| Formula | Symmetry | System | Functional | Remark | Result |
|---|---|---|---|---|---|
| SiC | P63mc | Ti on Si's site at the Si core of the basal 90° Shockley partial, 4H polytype, Burgers vector 1/3⟨1-100⟩, line along ⟨11-20⟩, glide plane (0001), core structure: glide set, with the single-period reconstruction, one defect per 12.3 Å of line | r²SCAN | this method missed its lab check in Si | defect–dislocation interaction energy at defect charge q = 0, with attraction counted as positive 0.72 eV |
| GaN | P63mc | interstitial Mg at the threading edge (a-type) dislocation, Burgers vector 1/3⟨11-20⟩, line along [0001], glide plane (1-100), core structure: 8 ring, one defect per 10.4 Å of line | HSE06 on r²SCAN geometries | the same calculation in r2SCAN missed its lab check in Si; the clean core has a lower form, which was corrected for; the core shifts or is rebuilt, so it depends on the defects' spacing | E_b to the dislocation (E_b > 0 attractive), E_F at midgap, q_core = 0, q_bulk = +2 3.89 eV; defect–dislocation interaction energy at defect charge q = +2, with attraction counted as positive 3.83 eV |
| W | Im-3m | Pt solute substituting for W at the screw dislocation with Burgers vector 1/2⟨111⟩, Burgers vector 1/2⟨111⟩, line along ⟨111⟩, one defect per 8.2 Å of line | PBEsol | the same calculation in r2SCAN missed its lab check | defect–dislocation binding energy, positive for attraction 1.39 eV |
| Si | Fd-3m | Sn_Si at the 30° Shockley partial, Burgers vector 1/6⟨112⟩, line along ⟨110⟩, glide plane (111), core structure: glide set, with its core atoms paired along the line, one defect per 15.4 Å of line | dielectric-dependent r²SCAN hybrid on r²SCAN geometries | the same calculation in r2SCAN missed its lab check | defect–dislocation interaction energy at defect charge q = 0, with attraction counted as positive 0.33 eV |
| Mo | Im-3m | interstitial C at the 1/2⟨111⟩ 71° mixed dislocation, Burgers vector 1/2⟨111⟩, line along ⟨111⟩, glide plane (110), one defect per 8.1 Å of line | RPBE on PBEsol geometries | the same calculation in r2SCAN missed its lab check in other metals | defect–dislocation binding energy, positive for attraction 1.39 eV |
| GaAs (gallium arsenide) | F-43m | Ga-site Be at the 90° As-core Shockley partial, Burgers vector 1/6⟨112⟩, line along ⟨110⟩, glide plane (111), core structure: glide set, with the double-period reconstruction, one defect per 16.0 Å of line | HSE06 on r²SCAN geometries | the same calculation in r2SCAN missed its lab check in Si; includes the potential of a charged line, which depends on the cell | defect–dislocation interaction energy at defect charge q = -1, with attraction counted as positive 0.41 eV |